Calculated properties

Formula  Symmetry  System  Functional  Result
monoclinic Hf4ZnN2  P2_1/m  neutral interstitial hydrogen (H_i), 28-atom cell  MS-PBEl  density of states within about 0.4 eV of the Fermi level 0.304 states/eV per atom
tetragonal Na2NiH4  I4/mmm  palladium dopant on a nickel site (Pd_Ni), 1 in 9  HSE12  density of states within about 0.4 eV of the Fermi level 0.116 states/eV per atom
Pt3Al  Pm-3m  Ti substituting for Pt, 16.7% Ti  TPSS  density of states within about 0.4 eV of the Fermi level 0.776 states/eV per atom
tetragonal SrRhIrGe2  I-4m2  neutral rhodium vacancy (V_Rh), 25-atom cell  mBEEF  density of states within about 0.4 eV of the Fermi level 0.320 states/eV per atom
monoclinic ordered W0.8Mo0.2GeSi  Cm  neutral silicon vacancy (V_Si) (site 3 of 5), 30-atom cell  HSE06  density of states within about 0.4 eV of the Fermi level 0.285 states/eV per atom
D03 triiron silicide  -  molybdenum dopant on an iron site (Mo_Fe) (next to 4 Fe and 4 Si), 4.17% Mo  PBEsol  density of states within about 0.4 eV of the Fermi level 0.870 states/eV per atom; spin polarisation near the Fermi level 16.92 %; net spin moment of the cell 34.58 μB; largest spin moment on one atom 2.486 μB
Nb6CoRh  Pm-3  -  HSE06  density of states within about 0.4 eV of the Fermi level 0.514 states/eV per atom
Co5Pd3  I4/mmm  -  PBEsol  density of states within about 0.4 eV of the Fermi level 1.117 states/eV per atom; spin polarisation near the Fermi level -70.59 %; shear modulus (Hill average) 107.5 GPa; Young's modulus (Hill average) 276.6 GPa; elastic constant C11 393.4 GPa; elastic constant C12 95.87 GPa
SrMgPdSi2  I-4m2  Co substituting for Pd, 1 in 5  r2SCAN+rVV10  density of states within about 0.4 eV of the Fermi level 0.355 states/eV per atom; spin polarisation near the Fermi level -12.54 %; net spin moment of the cell 1.592 μB; largest spin moment on one atom 1.601 μB
orthorhombic Ba2Pd4InSn3  C222  -  r2SCAN  density of states within about 0.4 eV of the Fermi level 0.563 states/eV per atom
rhombohedral Mn2Pd4InSn  R-3m  neutral tin on the palladium site (Sn_Pd) (next to 1 In, 4 Mn and 3 Sn), 32-atom cell  HSE06  density of states within about 0.4 eV of the Fermi level 0.291 states/eV per atom; spin polarisation near the Fermi level -11.47 %; net spin moment of the cell 36 μB; largest spin moment on one atom 4.434 μB
tetragonal Hf2IrAl8  P4/mmm  neutral interstitial oxygen (O_i), 33-atom cell  LDA  density of states within about 0.4 eV of the Fermi level 0.357 states/eV per atom